Within DFT-HSE06, Pt3CuAl2 intermetallic (P3m1, no. 156) is found to have an elastic constant C33 of 315.9 GPa, an elastic constant C44 of 54.13 GPa, a Poisson's ratio (Hill average) of 0.368, a longitudinal speed of sound in a polycrystal of 4.223 km/s, a transverse speed of sound in a polycrystal of 1.929 km/s and an elastic Debye temperature of 265.2 K.